First-principles data

| compound | symmetry | system | theory | remark | magnetization M [μB/atom] |
|---|---|---|---|---|---|
| Ru2Co3 | - | (100) film, about 11 Å thick ({211} on the underlying cubic axes), with Cu for the outermost Ru | HSE06 hybrid DFT | - | 1.55 |
| manganese palladium oxide MnPd₂O₆ | P3̄1m | - | OFR2 | - | 0.33 |
| HfFeRhAl | F-43m | (110) surface, 8.6 Å film | DFT (PBEsol) | - | 0.18 |
| Pd2Ni | Immm | - | HISS | - | 0.58 |
| Ni8Cu | I4/mmm | - | DFT-LDA | - | 0.48 |
| Fe4Pd3Ni | I4/mmm | - | BEEF-vdW | - | 1.62 |
| europium hydride bromide (EuHBr) | P4/nmm | (1 0 0) surface, 6.1 Å thick film | DFT (PBEsol) | - | 2.33 |
| yttrium iridium rhodium oxide Y₅IrRhO₁₂ | C2 | - | HSE06 hybrid DFT | doubtful | 0.05 |
| cobalt(II) hexafluoroantimonate (CoSb₂F₁₂) | P1̄ | ultrathin sheet, 1-layer | HSE06 hybrid DFT | - | 0.20 |
| copper molybdenum chloride Cu₂MoCl₆ | R3̄ | - | HSE06+D3(BJ) | - | 0.22 |
| Heusler NbCo2Al | Fm-3m | (110) surface, 8.3 Å film | r2SCAN meta-GGA | - | 0.31 |
| MgMnRhPt | - | (110) film, about 9 Å thick | DFT (PBEsol) | - | 1.07 |
| Ir-Ni-Pt-Ag compound Ir₂Ni₃Pt₉Ag₂ | I4/mmm | - | r2SCAN meta-GGA | doubtful | 0.28 |
| FeCo₄Pd₃Pt₃Cu | Pm | - | r2SCAN+rVV10 | - | 1.14 |
| vanadium palladium telluride VPdTe₄ | Cm | ultrathin sheet, 1-layer | rVV10 | - | 0.15 |
| Ni-Au compound NiAu | - | (001) slab, t ≈ 14 Å, outermost Au atoms replaced with Pd | PBEsol+SOC | - | 0.38 |
| Pt-Ga compound Pt₃Ga | - | (101) slab, t ≈ 9 Å, outermost Pt atoms replaced with Ni | DFT (PBEsol) | - | 0.15 |
| Sc-Zr-Ru-Co compound ScZrRuCo | P4mm | - | mBEEF | doubtful | 0.11 |
| NbMoWCrN₂ | P4mm | - | r2SCAN meta-GGA | - | 0.33 |
| Co-Pt-Ni compound Co₅Pt₆Ni | Immm | (0 0 1) surface, 11.3 Å thick film | DFT (PBEsol) | - | 1.04 |
| Cr-Ru compound CrRu₂ | Pnma | (0 1 0) surface, 4.0 Å thick film | r2SCAN meta-GGA | doubtful | 0.68 |
| DyAg2In | Fm-3m | - | HSE06 hybrid DFT | - | 1.25 |
| barium lanthanum ruthenium sulfide Ba₂LaRuS₆ | Fm3̄m | - | HSE06 hybrid DFT | not the ground state | 0.30 |
| Mn-Fe-Al compound MnFeAl₂ | - | (110) slab, t ≈ 8 Å, outermost Fe atoms replaced with Cr | DFT (PBEsol) | - | 0.50 |
| gadolinium copper oxide GdCuO₃ | Pnma | - | HISS | - | 1.40 |
| iron aluminum oxide FeAlO₄ | I4₁md | - | r2SCAN meta-GGA | not the ground state | 0.50 |
| CdCo2F6 | P-31m | (10-10) surface, 17.9 Å film | r2SCAN+rVV10 | - | 0.67 |
| Mn-Pt-Cu compound MnPtCu₂ | I4/mmm | - | HSE06 hybrid DFT | - | 1.13 |
| rubidium chromium selenide RbCrSe₂ | R3̄m | (112̄0) surface, 3.8 Å thick film | r2SCAN meta-GGA | - | 0.75 |
| Ru-Ni compound RuNi | P3m1 | (112̄0) surface, 3.9 Å thick film | DFT (PBEsol) | - | 0.37 |
| manganese cobalt germanide Mn₆Co₅Ge | Cmmm | (0 1 0) surface, 12.1 Å thick film | r2SCAN meta-GGA | - | 2.41 |
| V-Mn-Co compound VMn₂Co | Fm3̄m | (1 1 0) surface, 8.0 Å thick film | DFT (PBEsol) | doubtful | 1.18 |